Simulation summary

Co migration by the interstitial mechanism in W2N in I41/amd was studied in r2SCAN (remark: not checked against measurements; the host's order may not be its lowest; the ideal crystal is unstable in this method; a lower, disordered structure isn't counted), where its migration barrier (in all three dimensions) equals 1.92 eV and its solution energy at the highest saddle (against bulk Co) equals 5.56 eV.